Simulation summary

At the r2SCAN+U level, CrLiO8W2 (C2/c) shows a mean atomic volume of 10.7 Å^3/atom.